Calculated properties

With RPA@r2SCAN, we obtain for Rh2AlGaGe (space group Cm, no. 8) a mixing enthalpy with respect to P-3m1 Rh2Ga2Ge and P-3m1 Rh2Al2Ge of -3.707 meV per atom.
Calculations on Ga2Al2S2TeSe3 (space group P1, no. 1) with DFT (PBEsol) yield an electron effective mass m* of 0.23 m_0.
With vdW-DF-cx, we obtain for MgZrCo (space group Cmcm) an average volume per atom of 18.2 Å3/atom.
With r2SCAN meta-GGA, we obtain for a (001)-cut slab of SrMg6La5 (about 8 Å thick ({110} on the underlying cubic axes), with Nd for the outermost La) a work function of 3.20 eV.
With DFT (PBEsol), we obtain for a two-dimensional structure of ZrTi3S4Se4 a mean distance to the closest neighbouring atom of 2.462 angstrom, an out-of-plane distance between the outermost atoms of 3.015 angstrom, a length of lattice vector a of 6.957 angstrom, an average nearest-neighbor distance around Ti (CN = 6) of 2.481 angstrom and an average nearest-neighbor distance around Zr (CN = 6) of 2.580 angstrom.
Calculations on oxygen-site sulfur in double perovskite Ba2LiOsO6 (4.17% S) with DFT (PBEsol) yield a DOS within ~0.4 eV of EF of 0.489 states/eV per atom.
With DFT (PBEsol), we obtain for bismuth-site lead (site 2 of 3) in La2RhBi4 (space group P-4m2, no. 115) (1 in 16) a DOS within ~0.4 eV of EF of 0.721 states/eV per atom.
With DFT (PBEsol), we obtain for the (101) surface of AuAlS2 (space group P4_2/m, no. 84) (16.7 Å film) an electron affinity χ of 3.89 eV.
With PET-OMat-S (machine-learned potential), we obtain for SrNiSi2 (space group R3m, no. 160) an incompressibility of 78 GPa.
Calculations on Li4Ti4Pt4AlGa3 (space group I4mm) with HSE06 hybrid DFT (remark: doubtful: it includes the strain energy of another functional's geometry) yield an E_form of -0.60 eV per atom.
Calculations on a neutral S vacancy in Ag2ZnSnS2Te2 (space group Fmm2) (32-atom cell, from the pure elements) with PET-OMat-S (machine-learned potential) yield a defect formation energy of 1.63 eV.
Calculations on a neutral palladium monovacancy (site 7 of 7) in Pt3Pd13 (space group Amm2, no. 38) (32-atom cell) with r2SCAN meta-GGA yield a DOS within ~0.4 eV of EF of 1.562 states/eV per atom.
With PET-OMAD-S (machine-learned potential), we obtain for the (100) surface of InGa4As4Sb (space group Imm2) (8.3 Å film) a surface energy of 0.56 J m⁻².
Calculations on tetragonal hafnium dioxide with DFT (PBEsol) yield an incompressibility of 207 GPa. Experimentally, HfO2 (PbCl2 type, Pnma) has a bulk modulus of 340 GPa.
With r2SCAN+SOC, we obtain for the (001) surface of ZrTa5Ru6 (space group P2/m, no. 10) (6.8 Å film) (remark: doubtful: it includes the strain energy of another functional's geometry) a surface energy of 2.36 J m⁻².
Calculations on NbOBrI2 (space group C2) with rVV10 yield a computed widest gap in the density of states around EF of 0.993 eV and a computed HOMO-LUMO gap of 0.993 eV.